Within PBEsol, a slab cut parallel to the (110) plane of Pt2ZrSr (with a thickness of about 10 Å, orientation given in the ordered crystal's own axes) is found to have a length of lattice vector a of 4.791 angstrom, a lattice constant b of 7.383 angstrom, an average distance from each atom to its closest neighbor of 2.800 angstrom and a thickness d from the bottommost to the topmost atom of 7.957 angstrom. Within MVS, Zr6IrSn2 [P-62m] is found to have a DOS near E_F (about ±0.4 eV) of 0.834 states/eV per atom. NbTaC [P3m1, trigonal] was studied in SevenNet-0 (machine-learned potential), where its E_f equals -0.59 eV/atom. A neutral Pt vacancy in PtPd4Se8 [R-3m] (52-atom cell) was studied in r2SCAN (remark: doubtful), where its DOS near E_F (about ±0.4 eV) equals 0.362 states/eV per atom. Within HSE06, Co2Mn2SiGe [P-6m2, hexagonal] is found to have a net spin moment of 1.47 Bohr magnetons per atom. Mn2ScC2 [Fddd, orthorhombic] was studied in r2SCAN, where its DOS near E_F (about ±0.4 eV) equals 0.656 states/eV per atom. Within HSE06, the (010) ZrSr2O4 surface [Pbam, orthorhombic] (5.1 Å thin film) is found to have a calculated band gap of 3.78 eV. Within r2SCAN, a Co-on-Si substitution in stannite ZnCu2SiTe4 (site fraction 1/4) is found to have a length of lattice vector a of 5.959 angstrom, a cell length c of 11.91 angstrom, a mean distance between the dopant and its 4 nearest neighbours of 2.528 angstrom and a ΔV_atom/V_atom of -0.580 %.